Calculated properties

## Al2AsSb (P3m1), Sn substituting for Sb, 1 in 9
DFT-PBE results
substitution energy: 1.04 eV

## TiTaSi₂ (P6̄m2, No. 187), Zr_Ti, doped with 25% zirconium
DFT-PBEsol results
lattice constant a: 2.941 Å
lattice constant c: 8.331 Å
mean distance from the doped site to its 12 nearest neighbours: 2.830 Å
change in volume per atom: 2.771 %

## 2H-WTe2 (P63/mmc), sheet, 3 layers
HSE06@PBE results
ionization potential: 4.62 eV

## C15 ZrMo2 (Fd-3m), Ta substituting for Mo, 1 in 16
SevenNet-0 (machine-learned potential) results
substitution energy: 0.19 eV